Computed values

Pd-Cu-Zn compound Pd₂CuZn₅ (space group I4/mmm) by r²SCAN => energy of formation -0.34 eV per atom